Relaxed structures from a DFT study of the gas-phase ligand exchange AlH2Cl + BH3 → AlH3 + BH2Cl

They can include metastable forms and fragments. Learned potentials proposed many of the starting structures.

The reactants' complex (1 Al, 1 B, 1 Cl and 5 H atoms, singlet), relaxed in ωB97X-D3(BJ):
8
pbc="F F F"
Al 0.697 0.425 -0.704
Cl 2.432 1.269 0.088
H 0.391 0.39 -2.235
H 0.312 -1.029 0.185
B -0.757 -0.447 0.597
H -0.652 0.807 0.337
H -0.752 -0.543 1.788
H -1.671 -0.873 -0.055
